First-principles data

Within PBEsol ΔSCF on r²SCAN+rVV10 geometries, a surface W atom (bonded to 10 W, and to C and Co of the adsorbate; level with the adsorbate-free surface's top heavy atom) beside the adsorbed product of the step CCTBA → CO* + C11H10Co2O5* (CCTBA dissociates at its Co-C bond) on clean W(110) (surface concentration Γ = 0.88 nm⁻²) (remark: its lab check passed, but had no case like this; the product may have lower forms) is found to have a binding energy of the W 4f7/2 photoemission line (zero at the Fermi level, calibrated using one measured line) of 31.18 eV and a W 4f7/2 CLS relative to the substrate component of -0.21 eV. Within r²SCAN, an O atom (bonded to 1 In and 2 Ga; 2.72 Å from the defect) at an O vacancy holding two H (charge +2; as one H on metal and a hydroxyl; the missing O was bonded to 1 In and 2 Ga; nearest metals Ga at 1.8 Å, Ga at 1.9 Å, In at 2.5 Å, Ga at 3.2 Å and Ga at 3.6 Å) in amorphous indium gallium oxide with an atomic In:Ga ratio of 1:5 (remark: not checked against measurements; a learned potential made the glass; without the cell's charged background, about 0.2 eV higher per unit of positive charge; with the core hole its sign may differ) is found to have an O 1s binding energy shift without final-state effects, relative to the O average in the defect-free film of -0.06 eV and an initial-state O 1s core-level shift (CLS) from the same atom's binding energy in the pristine structure of 0.29 eV. Within PBEsol, the band of the scissor of PH2 bonded to Ge (one mode per cell) at the reacting site after the step PH3(g) → PH2* + H* (at the two atoms of one dimer (bare Ge and bare Ge)) on clean (2 × 1) Ge(001) surface (lateral cell size 2.6 nm²) (remark: not checked against measurements; the product may have lower forms) is found to have an absolute IR intensity A per cell (E-field perpendicular to the surface) of 1.1 km/mol. Within HSE06 on r²SCAN geometries, mode I cleavage on (111) in cubic AlN (space group #216) (cleaved between atomic layers 1.89 Å apart, one surface Al-terminated and the other N-terminated) (remark: not checked against measurements; may depend on the slab's thickness) is found to have a relaxed cleavage energy (sum over both faces, 1×1 cell) of 7.68 J m-2. Within HSE06 + one-dimensional multiphonon theory, a substitutional sodium impurity at the aluminum site in alpha-Al2O3 (total magnetization (μB): 1 for q = -1, 0 for q = -2) (remark: the carrier changes its orbital on the way; from an extrapolated curve; near or past the s-wave limit, so it only shows fast capture; such values missed their lab check badly, and real capture can be far faster) is found to have a direct non-radiative multiphonon capture cross-section for holes at 300 K, defect initially in charge state -2 of 3.6e-13 cm², a direct non-radiative multiphonon capture cross-section for holes at 150 K, defect initially in charge state -2 of 6.9e-13 cm², a direct non-radiative multiphonon capture cross-section for holes at 450 K, defect initially in charge state -2 of 2.5e-13 cm², a direct multiphonon hole capture coefficient at 300 K for the defect in charge state -2 of 2.9e-06 cm³/s and a thermal activation energy of σ_p near 300 K, hole capture by the defect in charge state -2 of -0.02 eV. SiH4* + I* → SiH3* + HI* on NbSi2(10-12) (Si termination, precovered with 5.2 I per nm²) (simulation cell of 1.53 nm² in the surface plane) was studied in optB88-vdW//rev-vdW-DF2 (remark: the same calculation in rev-vdW-DF2 missed its lab check on clean surfaces' barriers; the layer rearranges into a higher form than its reference, and a lower one may exist; the barrier may be too high, as the path starts above the reactants' lowest state), where its E_a relative to separately adsorbed reactants equals 2.29 eV. Within DD-PBE0 on HSE06 geometries, a substitutional fluorine impurity at the oxygen site paired with an oxygen monovacancy in zircon (ZrSiO4) (charge 0, spin 1/2, about Cs symmetry, nucleus: Zr with 7 O at 2.08 to 2.29 Å and 1 F at 2.09 Å, 4.37 Å from the atom with the most spin) (remark: this charge is never the stable one) is found to have an integrated spin magnetization in the atom's Voronoi volume of 0.006 electrons. Within binary-encounter-Bethe (BEB) theory on G0W0 levels//ωB97X-D3(BJ), gaseous BMe(NMe3) (name: methyl(trimethylamine)boron) (remark: not checked against measurements) is found to have an electron collisional ionisation rate coefficient in a Maxwellian plasma with kT_e = 2 eV of 2.6e-15 m³/s, an electron collisional ionisation rate coefficient in a Maxwellian plasma with kT_e = 3 eV of 1e-14 m³/s, an electron collisional ionisation rate coefficient in a Maxwellian plasma with kT_e = 5 eV of 3.9e-14 m³/s and an electron collisional ionisation rate coefficient in a Maxwellian plasma with kT_e = 10 eV of 1.5e-13 m³/s.